First-principles data

1. tetragonal BaTiO3(100) on top of cubic RuTe2(100): r²SCAN+rVV10 with HSE06 band edges hole barrier from BaTiO3 into RuTe2 -1.35 eV, electron barrier from RuTe2 into BaTiO3 1.23 eV
2. cubic TiIr3(110) contact to monoclinic Al2O3(100): r²SCAN+rVV10 with HSE06 band edges (remark: this method failed a lab check: a barrier's change between two metals on one substrate) E_c − E_F at the interface 2.48 eV, E_F − E_v at the interface 4.16 eV
3. R-3m PdCoO2(0001) on Fm-3m CaF2(111): r²SCAN+rVV10 (remark: this method failed a lab check: work of separation) W_sep 0.914 J/m2
4. cubic SnF3(100) with a face-centered cubic Au(100) overlayer: r²SCAN+rVV10 (remark: this method failed a lab check: work of separation) W_sep 0.344 J/m2
5. hexagonal LaSeF(10-10) on top of cubic Si(110): r²SCAN+rVV10 with HSE06 band edges hole barrier from LaSeF into Si -1.28 eV, electron barrier from Si into LaSeF 0.0524 eV
6. IrRu deposited on amorphous Al2O3: r2SCAN meta-GGA (remark: a learned potential made the glass) vacuum work function of the separated metal slab 4.75 eV, work per unit area to separate the interface without relaxation 1.62 J/m2
7. P-3m1 MgI2(0001) on Pnma CuSbS2(001): r²SCAN+rVV10 W_sep 0.241 J/m2, shortest nearest-neighbour distance across the interface 3.83 Å, interface dipole (ID) -0.201 eV
8. 1L MoSe2/Ag(111): r²SCAN+rVV10 energy per unit area to separate the interface into unrelaxed slabs 0.711 J/m2, interlayer distance 2.76 Å, WF of the contact 4.52 eV, change in vacuum level upon adsorption of the 2D material -0.274 eV
9. cubic HfO2(110) on top of sillenite-type Bi12SiO20(110): r²SCAN+rVV10 with HSE06 band edges hole barrier from HfO2 into Bi12SiO20 -0.729 eV, electron barrier from Bi12SiO20 into HfO2 1.33 eV
10. Cmcm ZrSi2(010) on Fm-3m ZrN(100): r²SCAN+rVV10 W_sep 2.67 J/m2, shortest nearest-neighbour distance across the interface 2.84 Å, Φ(ZrSi2) − Φ(ZrN) 3.32 eV
11. tetragonal K2MgH4(001) with a B2 PrCd(110) overlayer: r²SCAN+rVV10 (remark: this method failed a lab check: work of separation) W_sep 0.428 J/m2
12. monoclinic Pt6Si5(001) with a 3C-Ag(111) overlayer: r²SCAN+rVV10 W_sep 2.46 J/m2, shortest nearest-neighbour distance across the interface 2.61 Å, Φ(Ag) − Φ(Pt6Si5) -0.595 eV
13. tetragonal Cu6YGe2 (P4/mmm, #123): r2SCAN meta-GGA formation energy -0.25 eV/atom
14. orthorhombic K2PtS2(001) with a cubic V3Sb(100) overlayer: r²SCAN+rVV10 (remark: this method failed a lab check: work of separation) W_sep 0.889 J/m2
15. monoclinic Bi2O3(010) on top of monoclinic Nb2O5(100): r²SCAN+rVV10 with HSE06 band edges hole barrier from Bi2O3 into Nb2O5 0.977 eV, electron barrier from Nb2O5 into Bi2O3 -0.0692 eV
16. tetragonal InPS4(100) with a tetragonal MgF2(100) overlayer, lattice match 2: r²SCAN+rVV10 W_sep 0.299 J/m2, shortest nearest-neighbour distance across the interface 2.26 Å, interface dipole (ID) 0.297 eV
17. tetragonal CsAuCl3(100) with a cubic CdSe(110) overlayer, lattice match 2: r²SCAN+rVV10 W_sep 0.230 J/m2, shortest nearest-neighbour distance across the interface 2.68 Å, interface dipole (ID) 0.183 eV
18. tetragonal Ga2GeSe (I-42d, #122): r²SCAN+rVV10 computed band gap 0.91 eV
19. rhombohedral Bi2Te3(0001) with a trigonal Ho2O2Se(01-11) overlayer, lattice match 2: r²SCAN+rVV10 W_sep 0.326 J/m2, shortest nearest-neighbour distance across the interface 3.14 Å, interface dipole (ID) 0.0674 eV
20. rhombohedral Bi2Te3(0001) on top of rhombohedral Sb2Te3(0001): r²SCAN+rVV10 with HSE06 band edges hole barrier from Bi2Te3 into Sb2Te3 -0.503 eV, electron barrier from Sb2Te3 into Bi2Te3 -0.453 eV
21. MgPt on amorphous SiO2: r²SCAN with HSE06 band edges (remark: a learned potential made the glass; doubtful) E_F − E_v at the interface 5.82 eV
22. rhombohedral Bi2GeTe4(0001) on top of tetragonal Ag4SiO4(101): r²SCAN+rVV10 with HSE06 band edges hole barrier from Bi2GeTe4 into Ag4SiO4 0.361 eV, electron barrier from Ag4SiO4 into Bi2GeTe4 -1.09 eV
23. P63mc CdS(10-10) on P42/mnm SnO2(110): r²SCAN+rVV10 W_sep 1.21 J/m2, shortest nearest-neighbour distance across the interface 2.17 Å, interface dipole (ID) -0.985 eV
24. rhombohedral RbHoSe2(10-11) on top of cubic Si(100), lattice match 2: r²SCAN+rVV10 with HSE06 band edges (remark: 4f levels left out) hole barrier from RbHoSe2 into Si -1.10 eV, electron barrier from Si into RbHoSe2 0.345 eV